Calculated properties

compound	space group	method	remark	magnetic moment [μB/atom]
U8PtSb8Te7	I4mm	r2SCAN+rVV10	-	0.90
trigonal Sc4C	P-3m1	r2SCAN+rVV10	the magnetic order is undecided	0.28
orthorhombic Mn2Co3Ga	Cmmm	r²SCAN	-	1.41
Ti4VSn2Si	I4/mcm	r2SCAN+rVV10	-	0.00
La2(CN2)3	C2/m	r2SCAN+rVV10	-	0.00
orthorhombic GdCuO3	Pnma	HSE06	the magnetic order is undecided	0.00
TlSe-type InGaTe2	I4/mcm	r²SCAN	-	0.00
monoclinic Gd5Te7	C2/m	r²SCAN	the magnetic order is undecided	0.00
orthorhombic Ba3Pd2Cu	Pnma	r2SCAN+rVV10	-	0.00
orthorhombic Ba8Sr8ThTi15O48	Imm2	r2SCANh	-	0.00
Ba2CdAs2	Cmc21	r2SCAN+rVV10	-	0.00
tetragonal RhIn3	P42/mnm	r2SCAN+rVV10	-	0.00
LaSb3O9	P21/m	r²SCAN	-	0.00
hexagonal ScHf5	P-62m	BEEF-vdW	-	0.00
monoclinic V8Co	C2/m	r²SCAN	the magnetic order is undecided	0.13
MgCdSn2(SO4)6	R3	r2SCANh	-	0.00